Computed values

LAK on r2SCAN geometries predicts that an O atom (bonded to 3 In and 1 Ga; 3.51 Å from the defect) at an O vacancy holding one H (charge +1; as H on metal; the missing O was bonded to 1 In, 1 Ga and 2 Zn; nearest metals Ga at 1.8 Å, Zn at 2.0 Å, In at 2.1 Å, Zn at 2.7 Å and Zn at 3.0 Å) in amorphous In-Ga-Zn oxide (In:Ga:Zn = 5:1:6) (remark: such values missed their lab check; a learned potential made the glass) has a quadrupole coupling C_Q of ¹⁷O of -1.91 MHz. r2SCAN+rVV10 on rev-vdW-DF2 geometries predicts that an ordered monolayer of the phosphonic acid C2H7O3P (R-PO(OH)2 → RPO3H* + ½ H2, R = ethyl) on pristine Cu(100) (remark: not checked against measurements; a small difference, which magnifies errors) has a reaction energy per added molecule (on going from 3.94 to 4.51 per nm², negative if favourable) of -2.5 eV. r2SCAN meta-GGA predicts that a Zn atom (bonded to 4 O; 2.62 Å from the defect) at interstitial H (charge +1; as a hydroxyl; nearest metals Ga at 2.5 Å, Zn at 2.6 Å, Zn at 2.7 Å, In at 2.7 Å and Zn at 3.1 Å) in a-InGaZnO₄ (remark: not checked against measurements; a learned potential made the glass; without the cell's charged background, about 0.2 eV higher per unit of positive charge; with the core hole its sign may differ) has an initial-state Zn 1s binding-energy shift (relative to its element's mean in the defect-free film) of -0.18 eV and an initial-state Zn 1s binding-energy shift (relative to the same atom without the defect) of 0.31 eV. harmonic transition-state theory on r2SCAN+rVV10//rev-vdW-DF2 gives the reaction Mo(CH2CHCH2)(CO)* → Mo(CH2CHCH2)* + CO* on Mo(321) (remark: the same calculation in rev-vdW-DF2 missed its lab check on barriers; the saddle has no imaginary mode on a rigid slab) a log10 of the forward rate constant in s⁻¹ (200 °C) of 3.2, a log10 of the forward rate constant in s⁻¹ (300 °C) of 4.9, a log10 of the forward rate constant in s⁻¹ (400 °C) of 6.0 and a log10 of the backward rate constant in s⁻¹ (300 °C, per site at unit coverages) of 8.7. transition-state theory on optB88-vdW//r2SCAN+rVV10 gives the reaction N-H* + SiMe2(NMe2)2 → N-SiMe2(NMe2)* + HNMe2 (SiMe2(NMe2)2 = bis(dimethylamino)dimethylsilane) on AlN(0001) fully covered by NH₂ and NH₃ in a 3:1 ratio, one per top Al site (at a gas pressure of 10 Pa, in a 1.00 nm² simulation cell) (remark: r2SCAN+rVV10 missed its lab check on sticking probabilities; the polar slab has an unscreened field) a Arrhenius activation energy of the reaction from the adsorbed state (250 °C) of 2.52 eV, a log10 of the rate constant of the reaction from the adsorbed state in s⁻¹ (250 °C) of -15.4 and a log10 of the reaction probability per collision (250 °C) of -26.8. a collision-limit estimate on PBE0-D3(BJ) gives the gas-phase reaction SeF2 → SeF + F (remark: not checked against measurements) a log10 of an upper bound on the high-pressure rate constant in s⁻¹ (200 °C) of -21.3, a log10 of an upper bound on the high-pressure rate constant in s⁻¹ (300 °C) of -14.8 and a log10 of an upper bound on the high-pressure rate constant in s⁻¹ (400 °C) of -10.1. r2SCAN meta-GGA predicts that the O_{P}-Hᵢ associate in zinc-blende InP (space group F-43m) (net charge +2 e) has a Bader charge of In (one atom 4.2 Å from the defect's centre) of 0.79 e, a Bader charge of P (mean over 4 atoms 4.2 Å from the defect's centre) of -0.81 e, a Bader charge of P (one atom 5.1 Å from the defect's centre) of -0.81 e and a Bader charge of P (mean over 2 atoms 5.2 Å from the defect's centre) of -0.81 e. r2SCAN+rVV10 predicts that the antipolar Pbca phase of ZrO₂ with 12.5% of the cations replaced by Al, another 6.25% by Si and 3.12% of the O atoms removed for charge compensation (fully relaxed, single Zr₂₆Al₄Si₂O₆₂ SQS) (remark: not checked against measurements; the polar phase is strongly distorted) has an energy relative to the polar Pca21 phase of -38.2 meV per formula unit. ωB97X-D3(BJ) predicts that gaseous PbF4⁺ (doublet, cation of: lead tetrafluoride) has a shortest Pb-F distance (center to ligand) of 1.917 Å, a longest Pb-F distance (center to ligand) of 2.082 Å, a smallest F-Pb-F angle of 57 degrees and a largest F-Pb-F angle of 138 degrees. r2SCAN+rVV10 gives lanthanum-doped wurtzite GaN (8.33% of cation sites) ((0001)-oriented film at -1% epitaxial strain, biaxial, one Ga₄₄La₄N₄₈ special quasirandom structure, uniform switching through the hexagonal layered (h-BN-type) phase) a volume per cation site (at the transition state) of 25.03 Å³, a c/a ratio (at the transition state) of 1.738 and a calculated band gap (at the transition state) of 1.7 eV. ωB97M-V/SMD//B3LYP-D4 gives the aqueous cleavage of the Si-C bond of Si(NH2)3-CH2SiH3 (a cluster model of SiCN) by water (3 further explicit waters, in pure water, associative path) (remark: this method missed its lab check; probably overstates the barrier, as another protonated group would leave first) a Gibbs energy barrier at 25 °C (largest rise from the reactants or any minimum reached first, even off the path) of 131.0 kJ/mol and a log10 of the Eyring rate per bond in s⁻¹ (25 °C, in pure water) of -10.2. r2SCAN meta-GGA gives F on O's site next to interstitial H in HfZrO4 (space group Pc) (polar orthorhombic phase, Hf and Zr in alternate (001) planes, charge -2, at a 3-fold site of O, C1 symmetry, local vibrational mode: the 3rd highest of 3) a share of the mode's kinetic energy (on the defect's H) of 0.80, a share of the mode's kinetic energy (on an O 2.35 Å from the defect's H) of 0.04 and a share of the mode's kinetic energy (on an O 2.10 Å from the defect's H) of 0.03.